crystal, symmetry, method, remark, energy of mixing from CuI and AgI in the F-43m structure [meV/atom]
tetragonal AgCuI2, "P-4m2, No. 115", PBEsol, doubtful: the cell and its end members may not have kept one structure, 8.944